Compound, Space group, System, Functional, Result
ScCo4Al8, I4/mmm, -, PET-OMat-S (machine-learned potential), mean atomic volume 13.9 Å3/atom
C, Cmcm, -, LDA, lowest zone-centre optic mode frequency (negative when imaginary) 235.9 1/cm
CuAlSSe, R3m, -, LDA, lowest zone-centre optic mode frequency (negative when imaginary) 53.32 1/cm
Ga2AlAs2Sb, P3m1, +0.5% uniaxial strain along [11-20], PBE0+D3(BJ)-ATM, calculated smallest valence-to-conduction band gap at the same k-point 1.248 eV